DFT results

Within r2SCAN+rVV10 with HSE06 band edges, hexagonal MoS₂(0001) on top of rhombohedral LaAlO₃(0001) is found to have a band offset VBM(MoS₂) − VBM(LaAlO₃) of 1.55 eV and a band offset CBM(MoS₂) − CBM(LaAlO₃) of -2.25 eV.

Within r2SCAN+rVV10, Pb(111) on VSi₂(0001) is found to have a W_sep of 1.39 J/m^2, an adhesion energy Wad (capped at twice the metal's surface energy) of 0.93 J/m^2, a Young contact angle θY of 0 degrees and an interface distance d_int of 2.57 angstrom.